{"compound": "Y3VO6", "space_group": "R-3", "method": "r2SCAN+U", "energy of formation [eV/atom]": -3.60}
{"compound": "ordered In0.5Ga0.5N", "space_group": "#26", "system": "carbon at an interstitial site", "method": "DFT-r2SCAN", "remark": "may include the filling of a band", "binding energy of one added C atom [eV]": -4.19}
{"compound": "Mg2IrAl3", "space_group": "P63/mmc", "system": "(21-30) surface", "method": "DFT-r2SCAN", "surface energy [J/m2]": 1.08}
{"compound": "Y3Si2", "space_group": "P4/mbm", "method": "DFT-r2SCAN", "elongation of the equilibrium shape": 1.02, "flatness of the equilibrium shape": 1, "share of the equilibrium shape on its main form of face [%]": 39, "mean surface energy of the equilibrium shape [J/m²]": 1.26, "formation energy of a 5 nm particle [eV per atom]": -0.545, "sphericity of the equilibrium shape": 0.97}
{"compound": "Hf12TiN7", "space_group": "R-3", "method": "DFT-PBEsol", "density [g/cm³]": 13.07, "energy above competing phases [meV/atom]": 96, "states at Fermi level [per eV per atom]": 0.58}
{"compound": "Lu2Ni2GaGe3", "space_group": "#38", "method": "DFT-r2SCAN", "surface energy of the lowest termination of the easiest face [J/m²]": 0.82, "work function of the lowest termination of the easiest face [eV]": 3.97}
{"compound": "(120) HfZrN surface", "space_group": "#31", "method": "DFT-r2SCAN", "work function [eV]": 3.04}
{"compound": "Ag3BiSe4", "space_group": "#12", "method": "DFT-r2SCAN", "density [g/cm³]": 7.58, "energy above competing phases [meV/atom]": 27, "states at Fermi level [per eV per atom]": 0.36}
{"compound": "TlBiTe2 (thallium bismuth telluride)", "space_group": "#166", "method": "the study of doping limits (r2SCAN, against HSE06's band edges)", "n-type doping limit below the conduction-band bottom [eV]": -0.08, "p-type doping limit above the valence-band top [eV]": -0.14, "higher doping limit [eV]": -0.08}
{"compound": "Ca2Eu2Mg2N", "space_group": "#141", "method": "r2SCAN+rVV10", "energy of formation [eV/atom]": -0.44}
{"compound": "TaNb2O6", "space_group": "#136", "method": "DFT-PBEsol", "bulk modulus [GPa]": 244}
{"compound": "Ba3Ge2S7", "space_group": "P21/c", "method": "an optimally tuned hybrid (PBE-based)", "tuned share of exact exchange at short range [%]": 32.3, "spread of the Wannier function that it's tuned on [Å²]": 2.36}
{"compound": "(111) Sc2NiSi3 surface", "space_group": "#69", "system": "ISPIN = 1", "method": "DFT-r2SCAN", "work function [eV]": 4.31}
{"compound": "(11-26) SrCu2Ga surface", "space_group": "#166", "method": "DFT-PBEsol", "surface energy [J/m2]": 1.01}
{"compound": "MnTi15S32", "space_group": "#8", "method": "DFT-r2SCAN", "bulk modulus [GPa]": 51}
{"compound": "(112) ordered Ta0.4Nb0.6 surface", "space_group": "#139", "method": "DFT-r2SCAN", "surface energy [J/m2]": 2.59}
{"compound": "SrLaNi8B2", "space_group": "#191", "method": "DFT-r2SCAN", "energy of formation [eV/atom]": -0.30}
{"compound": "half-Heusler LiMgP", "space_group": "#216", "method": "RPA on RPBE's orbitals, for r2SCAN+rVV10's lowest face", "surface energy by the RPA [J/m²]": 0.91}
{"compound": "ilmenite-type zinc metastannate", "system": "ion: O, by: vacancy, directions: 1", "method": "HSE06 (on a learned potential's structures, which DFT didn't relax again where its forces were small, with any size correction from that potential's own relaxations, and in HSE06's lattice)", "remark": "here with no correction for the supercell's size", "migration barrier for O by vacancies along the easiest path, by HSE06 [eV]": 0.99}
{"compound": "BiGa7Si8O28", "space_group": "#1", "method": "DFT-HSE06", "calculated band gap with spin-orbit coupling [eV]": 4.89}
{"compound": "Sr3(BO3)2 (strontium orthoborate)", "space_group": "#167", "system": "(01-12) slab", "method": "DFT-r2SCAN", "surface energy [J/m2]": 0.79}
{"compound": "RbHf5Te8", "space_group": "#12", "method": "DFT-r2SCAN", "density [g/cm³]": 7.96, "energy above competing phases [meV/atom]": 22, "cohesive energy [eV/atom]": 4.60, "states at Fermi level [per eV per atom]": 0.31}
{"compound": "(101) ZrCoNi surface", "space_group": "#74", "method": "DFT-r2SCAN", "surface energy [J/m2]": 2.23}
{"compound": "Ba6RhPt2", "space_group": "#58", "method": "DFT-r2SCAN", "density [g/cm³]": 5.62, "energy above competing phases [meV/atom]": 15, "cohesive energy [eV/atom]": 3.76, "states at Fermi level [per eV per atom]": 0.59}